DFT results

DFT-PBEsol predicts that monoclinic ordered CdS0.75Se0.25 in Cm, monoclinic has a mean atomic volume of 25.6 Å³ per atom.

MS-PBEl gives a neutral Cd vacancy (site 1 of 2) in MgCdS2 in R3m (32-atom cell, from the pure elements) (remark: doubtful: it includes the strain energy of another functional's geometry) a formation energy of 3.98 eV.

HSEsol predicts that Au_Ta in M'-LuTaO4 in P2/c, monoclinic (1/4 substitution) (remark: doubtful) has a calculated largest gap near E_F of 3.085 eV.

optB88-vdW gives TaCrP in P-62m a D(E) averaged from about 0.4 eV below to about 0.4 eV above E_F of 0.731 states/eV per atom, a degree of spin polarisation around E_F of 11.29 % and a maximum site-projected spin moment of 0.183 Bohr magnetons.

DFT-PBEsol gives triclinic Au4InSi in P-1, triclinic a D(E) averaged from about 0.4 eV below to about 0.4 eV above E_F of 0.313 states/eV per atom.

DFT-PBEsol predicts that monoclinic La3YAu4Ge4 in C2/m, monoclinic has a calculated band gap of 0.00 eV.

DFT-HSE06 gives a tetragonal ordered YTe0.5Se0.5(1 1 0) slab in P4mm, tetragonal (film 8.7 angstroms in thickness) (remark: doubtful: it includes the strain energy of another functional's geometry) an E_surf of 0.37 J/m2.

DFT-r2SCAN gives cubic TaRuCoZn in F-43m, cubic a mean atomic volume of 13.6 Å³ per atom.

DFT-r2SCAN predicts that a neutral Ge-on-Si antisite (site 1 of 6) in SnSi3C2Ge2 in P3m1 (48-atom cell) has a mean radial displacement of the defect's first coordination shell (positive outward) of 0.060 Å and a maximum atomic displacement in the host lattice of 0.060 Å.

DFT-PBEsol gives the (100) surface of NbPt4Pd2 in C2/m (8.7 Å film) a calculated band gap of 0.00 eV.

DFT-HSE06 predicts that the (100) surface of Pt2Ni5Ga2 in C2/m (10.5 Å film) (remark: doubtful: it includes the strain energy of another functional's geometry) has an E_surf of 2.09 J/m2.

MACE-MPA-0 (machine-learned potential) gives cubic KNa2Sb in Fm-3m, cubic a ΔE_f of -0.44 eV atom⁻¹.